{"compound": "AlAs", "system": "vanadium-on-Al substitution, N↑ − N↓ equivalent to 2 μB at q = 0 and 3 μB at q = -1", "method": "HISS", "remark": "from an extrapolated curve; such barriers missed their lab check, and real ones can be far lower", "classical barrier to electron trapping by the defect in charge state 0, from configuration-coordinate curves [eV]": 0.30, "classical hole trapping barrier from configuration-coordinate potential energy curves, defect charge -1 before capture [eV]": 1.97}
{"compound": "MgO", "space_group": "Fm-3m", "system": "Zr on Mg's site, net spin 0 μB at charge +2 and 1 μB at charge +1", "method": "HISS", "remark": "the carrier changes its orbital on the way; from an extrapolated curve; such barriers missed their lab check, and real ones can be far lower", "classical barrier to electron trapping by the defect in charge state +2, from configuration-coordinate curves [eV]": 0.17}